{"compound": "Sr2CoF6", "space_group": "P2_1/c", "method": "r2SCAN+U", "E_f [eV per atom]": -3.57}
{"compound": "Co4Ni15Ge", "space_group": "P4/mmm", "method": "DFT-r2SCAN", "E_f [eV per atom]": -0.03}
{"compound": "LaY2Te3", "space_group": "P-3m1", "method": "r2SCAN+rVV10", "E_f [eV per atom]": -1.65}
{"compound": "Rb4Mg3F10", "space_group": "I4/mmm", "method": "DFT-r2SCAN", "E_f [eV per atom]": -3.47}
{"compound": "Sc7Ru3", "space_group": "C2/m", "method": "DFT-r2SCAN", "E_f [eV per atom]": -0.36}
{"compound": "FrCm(SeO4)2", "space_group": "P-3", "method": "DFT-r2SCAN", "E_f [eV per atom]": -1.61}
{"compound": "MgRh2Si", "space_group": "Fm-3m", "method": "DFT-r2SCAN", "E_f [eV per atom]": -0.80}
{"compound": "K3Ag", "space_group": "Fm-3m", "method": "DFT-r2SCAN", "E_f [eV per atom]": 0.17}
{"compound": "Na2CuBe2O4", "space_group": "C2/m", "method": "DFT-r2SCAN", "E_f [eV per atom]": -1.98}
{"compound": "La2Pt4Al3Si", "space_group": "P-4m2", "method": "DFT-r2SCAN", "E_f [eV per atom]": -1.19}
{"compound": "ScTi4S8", "space_group": "R-3m", "method": "DFT-r2SCAN", "E_f [eV per atom]": -1.71}
{"compound": "Ti3Mn2Ge3", "space_group": "P6_3/mcm", "method": "DFT-r2SCAN", "E_f [eV per atom]": -0.52}
{"compound": "Sr2RhP", "space_group": "R3m", "method": "r2SCAN+rVV10", "E_f [eV per atom]": -0.83}
{"compound": "Gd2Co12P7", "space_group": "P-6", "method": "DFT-r2SCAN", "E_f [eV per atom]": -0.71}
{"compound": "Cs(NH3)2Se", "space_group": "Cmcm", "method": "r2SCAN+rVV10", "E_f [eV per atom]": -0.51}
{"compound": "LiNi2P3O10", "space_group": "P2_1/m", "method": "r2SCAN+U", "E_f [eV per atom]": -2.25}
{"compound": "SrAu4Si", "space_group": "Cmcm", "method": "DFT-r2SCAN", "E_f [eV per atom]": -0.44}
{"compound": "PbCl2-type ytterbium dihydride", "method": "DFT-r2SCAN", "E_f [eV per atom]": -0.71, "expt.": "formation enthalpy -43.3 kcal/mol (from dissociation pressures)"}
{"compound": "Y2Cu5Ga3", "space_group": "Ibam", "method": "DFT-r2SCAN", "E_f [eV per atom]": -0.39}
{"compound": "Ta6Mo5Ir", "space_group": "Immm", "method": "DFT-r2SCAN", "E_f [eV per atom]": -0.34}
{"compound": "La2Co2Zn2C", "space_group": "C2/m", "method": "DFT-r2SCAN", "E_f [eV per atom]": -0.20}
{"compound": "CuCrTe4", "space_group": "C2/m", "method": "r2SCAN+rVV10", "E_f [eV per atom]": -0.18}
{"compound": "CsScCl4", "space_group": "Pbcn", "method": "r2SCAN+rVV10", "E_f [eV per atom]": -2.48}
{"compound": "Sr3In2Ga9", "space_group": "Immm", "method": "DFT-r2SCAN", "E_f [eV per atom]": -0.40}